Br12 Mn1 Zr6 [R3̄] by r2SCAN+rVV10 => magnetic moment per atom 0.00 μB per atom
As3 Sb1 Si2 Zn2 [C2] by r²SCAN => √⟨u_a²⟩ of Sb at 298 K 0.090 Å, rms displacement of Sb along the b axis at 298 K 0.086 Å, rms thermal displacement of Sb atoms parallel to c at 298 K 0.086 Å, √⟨u_a²⟩ of As at 298 K 0.085 Å, rms displacement of As along the b axis at 298 K 0.085 Å, rms thermal displacement of As atoms parallel to c at 298 K 0.085 Å
O5 S1 Sb1 [P1̄] by r²SCAN => electron effective mass including polaronic renormalisation 1.5 m0, effective mass of the hole polaron 4.9 m0
Ag3 Au1 Y4 [P4/mmm], 197Au Mössbauer spectroscopy by r²SCAN => Au quadrupole splitting -0.46 mm/s, gold electric field gradient (V_zz) -4.38 ×10²¹ V/m², EFG asymmetry (Au) 0.00
Sr2GdCu2GaO7 [Ima2] by r²SCAN => T_N 221 K
Ag1 Cd2 Ce1 [Fm3̄m] by r²SCAN => N_5d(E_F) of Ce in states/(eV·Ce atom) 0.98, N_4f(E_F) of Ce in states/(eV·Ce atom) 0.22, N_4d(E_F) of Ag in states/(eV·Ag atom) 0.055, N_4d(E_F) of Cd in states/(eV·Cd atom) 0.008
Ba4 N4 Ti1 [P1̄], Ba self-interstitial (Baᵢ), Δμ from equilibrium with the host's decomposition products by r2SCAN with HSE06 band edges (remark: further charges may be stable) => formation energy for E_F in the middle of the band gap 2.52 eV
Au2 Cu5 Pd5 [C2/m], 197Au Mössbauer spectroscopy by r²SCAN => Au quadrupole splitting -0.83 mm/s, gold electric field gradient (V_zz) -6.90 ×10²¹ V/m², EFG asymmetry (Au) 0.91
O11 Ti4 Y2 [C2/c], valence-band holes by HSE06 + spin-orbit coupling => peak τ-scaled power factor σS²/τ at 300 K 11 ×10¹⁰ W/(m K² s), peak τ-scaled power factor σS²/τ at 600 K 16 ×10¹⁰ W/(m K² s), peak τ-scaled power factor σS²/τ at 900 K 17 ×10¹⁰ W/(m K² s)
Cr1 Ni5 [Amm2] by r²SCAN => DOS(E_F) 1.31 per eV per atom
Ag2VO2(AsO4) [P-1], V on As's site, in the growth that favours it most by r2SCAN with HSE06 band edges (remark: further charges may be stable) => formation energy E_f of the defect with charge 0 for a Fermi level at the top of the valence band 0.23 eV
Ir9 Pt1 V2 [P4/mmm] by r²SCAN => platinum electric field gradient (V_zz) 5.63 ×10²¹ V/m², EFG asymmetry (Pt) 0.00
O1 S1 Zn2 [I4̄2d], F at the S position (FS), under the most favorable growth conditions for the defect by r2SCAN with HSE06 band edges => formation energy for E_F in the middle of the band gap -0.19 eV
Ca6 N2 Si1 [C2/m] by r2SCAN+rVV10 => Ca–N nearest-neighbor distance 2.37 Å, Ca–Si nearest-neighbor distance 2.92 Å
Fe1 Lu1 O3 [P6₃cm] by r²SCAN => Curie–Weiss temperature -983 K
BaPt on amorphous SiO2 by r²SCAN (remark: a learned potential made the glass) => ideal work of separation with unrelaxed surfaces 1.349 J/m²
F6 Ir1 Ra1 [R3̄] by r²SCAN => Ir-projected spin moment magnitude from a calculation with spin-orbit coupling 0.03 μB, net spin magnetisation including spin-orbit coupling 0.05 μB per formula unit
In0.4375Al0.3125Ga0.25P/AlAs on GaAs(001) by HSE06 + spin-orbit coupling => CBO (AlAs relative to In₀.₄₃₇₅Al₀.₃₁₂₅Ga₀.₂₅P) -0.148 eV
Au1 Rb1 Te4 [C2/c], 197Au Mössbauer spectroscopy by r2SCAN+rVV10 => Au quadrupole splitting 3.00 mm/s, gold electric field gradient (V_zz) 28.2 ×10²¹ V/m², EFG asymmetry (Au) 0.18
Fe1 Mo1 Ta6 [I4/mmm] by r²SCAN => Curie–Weiss temperature 26 K
Ca2NiIrSb2 [Ibam], 193Ir Mössbauer spectrum by r²SCAN => Ir quadrupole splitting -1.42 mm/s, iridium electric field gradient (V_zz) -9.16 ×10²¹ V/m², EFG asymmetry (Ir) 0.23
Ba1 Fe1 K1 O3 [Cmce] by r2SCAN + spin-orbit coupling => orbital moment μ_L of Fe for b-axis magnetisation 0.016 μB, iron orbital moment m_orb for S ∥ a 0.016 μB
rhombohedral LiRhO₂(0001) grown on cubic C(111) by r2SCAN+rVV10 => work of separation 0.67 J/m², d_min (film–substrate) 2.31 Å
Ba1 In2 La2 S7 [Pbam], valence-band holes by r2SCAN + spin-orbit coupling => peak thermoelectric power factor per relaxation time at 300 K for a thermopower magnitude of 100 μV/K or more 14 ×10¹⁰ W/(m K² s)
SrTa4O11 [P6322], holes by HSE06 + spin-orbit coupling => peak τ-scaled power factor σS²/τ at 600 K 17 ×10¹⁰ W/(m K² s)
Bi2 O2 Se3 Sr2 [C2/m], neutral missing Sr atom (VSr), under strontium-rich conditions by r²SCAN (remark: ends as Bi on Sr's site beside a vacancy of Bi) => ΔM_tot 0.0 μB
I-42d CuGaSe2(110) on F-43m SiGe(110) by HSE06 (remark: not checked against measurements) => CBO (CuGaSe₂ relative to SiGe) -0.34 eV
Ca1 F6 V1 [P1̄] by r2SCAN+U => √⟨u_a²⟩ of Ca at 298 K 0.138 Å, rms displacement of Ca along the b axis at 298 K 0.141 Å, rms thermal displacement of Ca atoms parallel to c at 298 K 0.126 Å, √⟨u_a²⟩ of V at 298 K 0.124 Å, rms displacement of V along the b axis at 298 K 0.125 Å, rms thermal displacement of V atoms parallel to c at 298 K 0.113 Å
Fe2 Pd2 Pt1 [Immm] by r²SCAN => platinum electric field gradient (V_zz) 8.18 ×10²¹ V/m², EFG asymmetry (Pt) 0.68
La1 N3 Ta1 [C2/m] by r²SCAN => plasma energy 2.84 eV, Fermi-surface rms average of v_F 4.87 ×10⁵ m/s, product of resistivity and mean free path 32.0 ×10⁻¹⁶ Ω m², minimum unscreened plasma frequency 0.89 eV, maximum plasma frequency 3.81 eV, electrical resistivity times electron mean free path (ρ·λ) for transport along the best axis 19.1 ×10⁻¹⁶ Ω m²
Au1 C1 Ta1 Ti1 [R3m] by r²SCAN => gold electric field gradient (V_zz) -37.0 ×10²¹ V/m², EFG asymmetry (Au) 0.00, Au quadrupolar coupling constant C_Q (absolute value) 490 MHz, frequency of the uppermost Au NQR line 245 MHz
As4 Fe1 [C222₁], H interstitial (Hᵢ) by HSE06 => (1+/1-) transition level above the valence band 1.36 eV, (1+/1-) transition level below the conduction band 0.14 eV